First-principles data

3C-carborundum, Ca replacing Si (Ca_Si), charge -1, 1 unpaired electron, no free-carrier scattering, 1e20 defects/cm³, 300 K, relaxation-time approximation; HSE06 (partly with r2SCAN force constants) + T-matrix and Boltzmann transport (remark: the same calculation in r2SCAN missed its lab check on dopants that give free carriers; the defect's scattering is probably a little low; leaves out scattering by the defect's spin or reorientation; may not be converged in the phonon mesh; from a small supercell, whose images affect the defect strongly); frequency below which phonons carry 50% of the heat 2.1 THz; phonon mean-free-path threshold below which 50% of heat conduction occurs 2100 nm
wurtzite AlN (space group P63mc), Co on Al's site, charge -1, 3 unpaired electrons, no free-carrier scattering, 1e20 defects/cm³, 300 K, relaxation-time approximation; PBEsol (partly with r2SCAN force constants) + T-matrix and Boltzmann transport (remark: the same calculation in r2SCAN missed its lab check on dopants that give free carriers; the defect's scattering is probably a little low; leaves out scattering by the defect's spin or reorientation); frequency below which phonons carry 50% of the heat 3.2 THz; phonon mean-free-path threshold below which 50% of heat conduction occurs 380 nm